Calculated properties

1. α-cristobalite SiO2(101) with 4.9 single silanols per nm², band of the O-H stretch of weakly hydrogen-bonded OH bonded to Si (the lower in wavenumber of 2 such; one mode per cell) at the reacting site before the step O-HfBr3* + H → O-HfBr2* + HBr (earlier: HfBr4 binds at O-H and loses Br as HBr), 1.6 nm² cell: r2SCAN+rVV10 (remark: such values missed their lab check in r2SCAN+rVV10) wave number (harmonic) 3627 1/cm, ω_harm (D in place of H) 2642 1/cm
2. aqueous cleavage of the Si-Si bond of Si(NH2)3-SiH3 (a cluster model of silicon-rich nitride) by water, 3 further explicit waters, in pure water, associative path: PBE0-D3(BJ)/SMD//B3LYP-D4 (remark: this method missed its lab check; the change with temperature is unreliable) log10 k (Eyring, per bond, k in s⁻¹, 80 °C, pure water) 1.1, log10 k (Eyring, per bond, k in s⁻¹, 160 °C, pure water) 1.8
3. amorphous InGaZnO4 with 6.9 OH per nm², surface O atom (bonded to Ga, Zn and In, and to Hf of the adsorbate; 1.9 Å below the adsorbate-free surface's top heavy atom) beside the adsorbed product of the step O-HfCl3* + H2O → O-HfCl2(OH)* + HCl (earlier: HfCl4 binds at O-H and loses Cl as HCl), coverage 0.86 per nm²: r2SCAN+rVV10 (remark: one small patch, and a learned potential made the glass; the surface is metastable, as it has a lower form; the product may have lower forms) r(O-Ga) 1.94 Å, r(O-Zn) 1.95 Å, r(O-In) 2.30 Å, O–Hf(ads) bond length 2.26 Å
4. five-coordinate site of α-AlF3(01-12), ligand transfer F* + HCl → Cl* + HF, which hands Cl to a top Al atom (originally bonded to 5 F), 1.92 nm² cell: rev-vdW-DF2//r2SCAN+rVV10 (remark: not checked against measurements; the ligand ends on another atom) energy of reaction between the separated reactants and the separated products 0.34 eV
5. zincblende carborundum, Be on the Si site (Be_{Si}), 3C polytype, charge -1, spin 1/2, about C3v symmetry, nucleus: Be with 3 C at 1.82 to 1.83 Å, part of the defect, 2.3 Å from the atom with the most spin: HSE06 hybrid DFT principal ⁹Be hyperfine coupling smallest in magnitude -0.16 MHz, intermediate-magnitude principal ⁹Be hyperfine value 4.10 MHz, principal ⁹Be hyperfine coupling largest in magnitude 4.10 MHz
6. Ni2Al3 [P-3m1], free-standing 1.19 nm diameter [0001] nanowire, 40 atoms per repeat, as Al24Ni16: r2SCAN meta-GGA (remark: this method missed its lab check on elements' work functions) electron work function 4.58 eV
7. amorphous In-Ga-Zn-O (In:Ga:Zn = 1:4:1), O atom (bonded to 3 Ga; 2.83 Å from the defect) at an O vacancy holding one H (charge -1; as H on metal; the missing O was bonded to 1 In and 2 Ga; nearest metals Ga at 1.8 Å, Ga at 2.0 Å, In at 2.5 Å, Zn at 3.3 Å and Ga at 3.4 Å): LAK on r2SCAN geometries (remark: such values missed their lab check; a learned potential made the glass; it may ionize in a larger cell; metals trap two of the electrons, and in HSE06 such forms are almost never as stable as charge +1) ¹⁷O quadrupole coupling constant (C_Q) 5.51 MHz
8. interstitial O defect in the near-interface region of an amorphous Al2O3/bixbyite In2O3(001) stack, 5.0 Å into the amorphous Al2O3 from interface 1, bonded to 2 Al + 1 O at charge 0, bonded to 3 Al at charge -2: HSE06 hybrid DFT (remark: one site in one model; a metastable level; its depth differs with its charge; this method missed its lab check; includes rebonding) mass-weighted displacement ΔQ between charge states -1 and -2 19.4 amu^½ Å
9. c-boron nitride, Zn replacing B, M_tot = 1 μ_B at q = 0, M_tot = 0 μ_B at q = -1: DD-r2SCAN (remark: such barriers missed their lab check, and real ones can be far lower) non-radiative hole-capture barrier by Marcus theory, starting from charge state -1 0.35 eV
10. c-elemental silicon, Li–Sn complex (Li_{i}–Sn_{Si}), charge +1, C2v symmetry: r2SCAN meta-GGA mean Li–Si distance over 4 neighbors of the defect Li atom in a 64-site cell with one k-point 2.458 Å, net spin magnetic moment 0 μ_B
11. ordered Mg0.75Cd0.25Te [P-43m, #215], K interstitial defect (K_{i}), an ordered alloy, with the pure elements as reservoirs: HSE06 hybrid DFT (remark: a lower state may be missing; not checked against measurements) E_form (E_F at midgap) 0.09 eV, ground-state defect charge for E_F − E_V = E_g/2 1 e, E_f(q = +1, E_F = E_VBM) -1.28 eV
12. theta-tantalum mononitride, vacancy–C complex (Va_{N}–C_{N}), in the lowest form on its migration path: RPBE (remark: a rival form or path lies close; a doubtful electronic state; not checked against measurements) V_rel 1.0 Å³
13. thermal ALD of Ru on Ru(10-15) using Ru(DMPD)2 and N2H4, doses: 10 Pa for 2 s then 100 Pa for 10 s, with 5 s purges, dmpd: 2,4-dimethylpentadienyl: a mean-field microkinetic model on optB88-vdW//rev-vdW-DF2 (worse than guessing on published processes) (remark: this model missed its lab check; every site acts as a step edge in the model; the precursor already loosens a ligand as it lands; the model has no sink for the precursor's carbon, so any that stays limits growth; no growth of Ru, with solid C favoured; that may be false, as this functional puts deposition too far uphill; a gap in growth may be false, as a full layer can jam in the model) net per-cycle Ru growth at 100 °C 0.00 atoms/nm², net per-cycle Ru growth at 200 °C 0.00 atoms/nm², net per-cycle Ru growth at 300 °C 0.030 atoms/nm²
14. Zn2SnO4 (P4122) with H on 3.12% of the O sites (1.5×10²¹ cm⁻³), periodic array of neutral dopants, site beside 3 Zn and 1 Sn, at the undoped r2SCAN lattice, site symmetry 1, no spin-orbit coupling: LAK on r2SCAN geometries (remark: the same calculation in HSE06 missed its lab check) electron Drude effective mass 0.563 m₀, unscreened plasma frequency 1.94 eV
15. ZrB2 [P6/mmm], Cd on B's site: PBEsol on r2SCAN geometries (remark: not checked against measurements; may not be converged with the cell's size) solution energy of Cd relative to bulk Cd and bulk B 6.25 eV
16. zinc-blende AlP [F-43m], Ag on Al's site: r2SCAN meta-GGA (remark: the spin is unsure) number of singly occupied orbitals in the +1 charge state 3, number of singly occupied orbitals in the -1 charge state 1, number of singly occupied orbitals in the -2 charge state 0.0, μ_Ag in the PAW sphere at defect charge state q = +1 0.34 μ_B
17. (0001) surface of β-Si3N4 with NH2 and NH coverages of 6.0 and 6.0 nm⁻², C atom (in C8H20N3W; bonded to 3 H and C; one of 6 alike) of the adsorbed product of the step N-W(NtBu)2(NMe2)* + NH3 → N-W(NtBu)2(NH2)* + HNMe2 (earlier: W(NtBu)2(NMe2)2 binds at N-H and loses NMe2 as HNMe2), coverage 0.67 per nm²: PBEsol ΔSCF on r2SCAN+rVV10 geometries (remark: its lab check passed, but had no case like this; the product may have lower forms) C 1s binding energy (referenced to the vacuum level of the adsorbate-free surface, calibrated to one measured line) 288.95 eV
18. short-circuited IrO2(100)/Pca2_1-Hf0.5Zr0.5O2(001)/IrO2(100) heterostructure with each electrode terminated by its O plane, 8 cation planes thick, ordered alloy, rutile IrO2 strained to fit the film, abrupt single-domain model, polarization counted from cubic fluorite, with 1/2 N added for each outermost cation at its top interface, polarized toward the top interface: r2SCAN+rVV10 (remark: the same calculation in HSE06 missed its lab check) conduction-band offset from the electrode Fermi level (P away from the interface) 3.55 eV, electron Schottky barrier height with polarization pointing toward the interface 2.73 eV, hole injection barrier at the electrode from which the polarization points away 1.01 eV, hole injection barrier at the electrode to which the polarization points 1.83 eV
19. unsaturated bond on a Ga atom bonded to three N atoms, close to the interface of SiO2 on the polar faces of GaN, 0.7 Å into the GaN from interface 1, the Ga face, (0001), of GaN against SiO2, total charge 0, reaction: Ga• + HCl → Ga-Cl + H: RPBE (remark: one path at one site in one model; the released atom ends up bonded, not free; an end point may not be fully relaxed; the climb out of an intermediate well exceeds this barrier; more than one step, with one saddle converged; not checked against measurements) energy of the transition state relative to the final state 0.05 eV
20. amorphous In-Ga-Zn-O (In:Ga:Zn = 4:1:1), In atom (bonded to 4 O and 1 H; to 6 O without the defect; 2.02 Å from the defect) at an O vacancy holding one H (charge -1; as H on metal; the missing O was bonded to 4 In; nearest metals In at 1.8 Å, In at 2.1 Å, In at 2.5 Å, In at 2.5 Å and Ga at 3.4 Å): r2SCAN meta-GGA (remark: such values missed their lab check, which had only other elements; a learned potential made the glass; it may ionize in a larger cell; metals trap two of the electrons, and in HSE06 such forms are almost never as stable as charge +1; the sign means little, as η is near 1) quadrupole coupling constant C_Q of ¹¹⁵In -128 MHz, η_Q 0.95
21. V_O with added Cl near the a-SiO2/a-InGaZnO4 interface, 5.6 Å into the amorphous SiO2 from interface 1: HSE06 hybrid DFT (remark: one site in one model; not checked against measurements) Cl binding energy at fixed charge state q = +1 (free-atom reference, positive = bound) 4.71 eV
22. amorphous In-Ga-Zn-O (In:Ga:Zn = 10:1:1), In atom (bonded to 5 O; 3.80 Å from the defect) at an O vacancy holding one H (charge -1; as H on metal; the missing O was bonded to 4 In; nearest metals In at 2.0 Å, In at 2.4 Å, Zn at 2.6 Å, In at 2.8 Å and In at 2.8 Å): HSE06 on r2SCAN geometries (remark: such values missed their lab check, which had only other elements; a learned potential made the glass; it may ionize in a larger cell; metals trap two of the electrons, and in HSE06 such forms are almost never as stable as charge +1; includes a lasting rearrangement of the glass) quadrupole coupling constant C_Q of ¹¹⁵In 204 MHz
23. gas-phase dissociative ionization e⁻ + P(SiMe3)Cl2 → PCl2⁺ + SiMe3 + 2 e⁻: r2SCAN-D4//ωB97X-D3(BJ) (remark: not checked against measurements) thermochemical threshold E_th(0 K) 11.36 eV
24. reaction Al(CH3)2(Cp)* → Al(CH3)(Cp)* + CH3* on Al-terminated NiAl(100): harmonic transition-state theory on rev-vdW-DF2 (remark: this method missed its lab check on barriers; an adsorbate's ring lies on the surface, and has nearly left its metal) log10(k_1/s⁻¹), forward step, T = 200 °C 8.3, log10(k_1/s⁻¹), forward step, T = 300 °C 9.1, log10(k_1/s⁻¹), forward step, T = 400 °C 9.8, common logarithm of the rate constant of the back reaction in s⁻¹ per site, at 300 °C and unit coverages 5.4
25. substitutional W on the Si site at the Si-terminated CoSi2(111)/N-terminated WC-type TaN(0001) coincidence interface, one solute atom per 0.86 nm², matched at 7:12 surface cells, rotated by 10.9°, TaN strained by -2.2% and -2.2%: DFT (PBEsol) (remark: the same calculation in r2SCAN missed its lab check; an idealized interface, with no sites tried inside the TaN; a lower structure may exist; the clean interface may be only metastable; the conductor would break within itself first; the fracture surfaces are metastable) Rice-Wang change in cleavage work per impurity atom (negative when embrittling), impurity left on the TaN side of the cleaved interface 0.72 eV
26. gaseous NiO(OH), name: hydroxooxonickel: binary-encounter-Bethe (BEB) theory on Hartree-Fock orbitals with an ωB97M-V threshold (remark: not checked against measurements; its ionization threshold is unsure) k_ion (Maxwellian electrons, k_BT = 2 eV) 5.3e-17 m³/s, k_ion (Maxwellian electrons, k_BT = 3 eV) 5.8e-16 m³/s, k_ion (Maxwellian electrons, k_BT = 5 eV) 4.8e-15 m³/s
27. platinum in place of an nickel atom in amorphous Ni60Nb40, mean over sites: PBEsol on r2SCAN geometries (remark: the same calculation in r2SCAN missed its lab check; a learned potential made the glass; only 2 sites gave a value; sites were chosen for an easy hop of the host's atom) vacancy-hop activation energy relative to Ni self-diffusion (migration barrier difference minus binding energy) -0.15 eV
28. amorphous In-Ga oxide (In:Ga = 3:1), O atom (bonded to 3 In; 3.33 Å from the defect) at an O vacancy holding one H (charge +1; as H on metal; the missing O was bonded to 3 In and 1 Ga; nearest metals Ga at 2.0 Å, In at 2.1 Å, In at 2.2 Å, In at 2.4 Å and In at 3.6 Å): HSE06 on r2SCAN geometries (remark: such values missed their lab check; a learned potential made the glass) ¹⁷O quadrupole coupling constant (C_Q) 5.92 MHz
29. polar o-Hf0.5Zr0.5O2 co-doped with cation-site Gd (12.5%) and anion-site F (6.25%), stress-free, one quasi-random Hf14Zr14Gd4O60F4 cell, uniform polarization reversal through the tetragonal structure: r2SCAN+rVV10 (remark: the tetragonal structure is distorted) mean distance moved by the anions relative to the cations 0.556 Å, effective anion charge averaged over the switching path -1.82 e
30. BAs [F-43m], under a constant hydrostatic pressure of 8 GPa, in tension along [100], other stresses relaxed, stress and strain counted from the hydrostatic state: HSE06 on r2SCAN geometries (remark: on a coarse k-mesh that may miss the band edges) bandgap at the r2SCAN peak stress 0.00 eV
31. formation of CH3SiH(CH3)SiCl2CH3 from SiH(CH3)3 and SiCl2 via gas-phase insertion: transition-state theory with Eckart tunneling on PBE0-D3(BJ)//ωB97X-D3(BJ) (remark: the same calculation in ωB97M-V missed its lab check on rates; may be far slower at low pressure) log10 of the bimolecular rate constant in cm³/(molecule·s) at 100 °C (high-pressure limit) -26.7, log10 of the bimolecular rate constant in cm³/(molecule·s) at 200 °C (high-pressure limit) -24.3, log10 of the bimolecular rate constant in cm³/(molecule·s) at 300 °C (high-pressure limit) -22.6, log10 of the bimolecular rate constant in cm³/(molecule·s) at 400 °C (high-pressure limit) -21.5
32. clean Co(0001), band of the symmetric Co-N stretch of NH bonded to C and two Co (mixed with the motion of the slab's own bonds; one mode per cell) at the reacting site after the step aniline → NHPh* + H* (aniline dissociates at a bond to H), 0.8 nm² cell: r2SCAN+rVV10 (remark: such values missed their lab check in r2SCAN+rVV10; the product may have lower forms) wave number (harmonic) 357 1/cm, ω_harm (D in place of H) 349 1/cm